DFT results

LaAl (Cmcm)
functional: r²SCAN
average volume per atom: 26.6 Å³ per atom